Computed values

| compound | symmetry | method | result | experiment |
|---|---|---|---|---|
| Co2Pd8Si | P4/mmm | r2SCAN meta-GGA | ΔEf -0.2 eV/atom | - |
| Sm2Mg7Bi2Sb5 | P-3m1 | r2SCAN meta-GGA | ρ 5.56 g/cm3; total density of states (TDOS) at EF 0.20 per eV per atom | - |
| Sr2NiTaO6 | C2/m | r2SCAN meta-GGA | net magnetic moment μ 0.0 μB per atom | - |
| LuTa4B4 | Immm | DFT (PBE) | cell volume per atom 13 Å^3/atom | - |
| Ba2MgIrO6 | Fm-3m | HSE06 hybrid DFT | calculated Eg^dir 1.76 eV | - |
| BaIr2Al2 | I4/mmm | r2SCAN meta-GGA | compression modulus 71 GPa | - |
| LiCuMnSe2 | P3m1 | r2SCAN meta-GGA | maximum magnetic moment on an individual atom 4.14 μ_B; net magnetization 0.00 T; E(lowest non-FM order) − E(FM) -104.5 meV per magnetic atom | - |
| K6Mg5(CO3)8 | R-3m | r²SCAN+rVV10 | ΔEf -2.1 eV/atom | - |
| CdPo | F-43m | r²SCAN+rVV10 | compression modulus 37 GPa | - |
| Fe2NiBe3 | P63/mmc | r2SCAN meta-GGA | cell volume per atom 9 Å^3/atom | - |
| BaCo2O4 | Ima2 | r²SCAN+U | maximum magnetic moment on an individual atom 2.72 μ_B; net magnetization 0.00 T; E(lowest non-FM order) − E(FM) -259 meV per magnetic atom | - |
| Li2BaBeAs2 | C2/m | r2SCAN meta-GGA | ΔEf -0.8 eV/atom | - |
| FeCo3 | Fm-3m | r2SCAN meta-GGA | maximum magnetic moment on an individual atom 2.94 μ_B; net magnetization 2.24 T; abs(P(EF)) 71 %; E(lowest non-FM order) − E(FM) 290 meV per magnetic atom | - |
| D019 Mn3Ga | P63/mmc | DFT-LDA | E(lowest collinear) − E(noncollinear) 32.0 meV per magnetic atom; energy gain of noncollinear order at fixed geometry 41.4 meV per magnetic atom; energy lowering from the most stable planar or collinear to a non-coplanar spin structure 0.0 meV per magnetic atom; stabilization energy of the most stable spin configuration found, collinear or not, relative to the trial's own configuration 32.0 meV per magnetic atom; angle between moments on the nearest non-collinearly aligned neighbours 120 degrees; net moment per magnetic atom from an unconstrained noncollinear calculation 0.00 μ_B | - |
| Lu2Te3 | Fddd | r²SCAN+rVV10 | ρ 7.49 g/cm3; energy of cohesion 4.89 eV/atom | density = 7.8 g/cm³ |
| Au4HgPbP4 | P21/m | r²SCAN+rVV10 | cell volume per atom 21 Å^3/atom | - |